Simulation summary

crystal & symmetry & system & theory & remark & isotropic ⁶⁷Zn hyperfine coupling a [MHz] & axial ⁶⁷Zn hyperfine coupling b (A∥ = a + 2b) [MHz] \\
\hline
GaInO₄Zn & P2/m & tungsten atom occupying an indium lattice site neighboring zinc on the gallium site, Ga and Zn ordered in rows, charge 0, spin 1, on the In site with 6 O at a mean 2.19 Å, about Cs symmetry, nucleus: Zn with 4 O at 1.97 to 2.07 Å, part of the defect, 3.62 Å from the atom with the most spin & r2SCAN on HSE06 geometries & sensitive to the k-mesh; the isotropic part lacks core polarization & 2.00 & 0.14 \\